- ClCsF₆ (R3̄, #148): PBEsol (remark: doubtful) mean electron effective mass 2.92 m_e